First-principles data

the elementary step HCOOH* ⟶ HCOO* + H* on a Ru(0001) surface precovered with 2,3-dimethylbutadiene at 1.3 nm⁻² (1.59 nm² cell, dmbd: 2,3-dimethylbutadiene) was studied in r2SCAN+rVV10//rev-vdW-DF2 (remark: the same calculation in rev-vdW-DF2 missed its lab check on clean surfaces' barriers; any barrier to entering the layer is left out), where its transition-state energy referenced to the vapour-phase reactant equals -0.76 eV.